Computed values

formula & system & functional & remark & energy of the conduction valley at K relative to the valley between Γ and K (undoped host) [eV] & change on doping in the energy of the conduction valley at K relative to the valley between Γ and K [eV] \\
\hline
S-site-doped 2H-MoS$_{2}$ (P63/mmc) with an atomic ratio Te/(S + Te) of 1% (3.7×10²⁰ cm⁻³) & bulk layered structure, periodically repeated neutral impurities, r2SCAN+rVV10 lattice of the pure host, spin-orbit coupling not included & TASK on r²SCAN+rVV10 geometries & not checked against measurements & -0.072 & 0.027 \\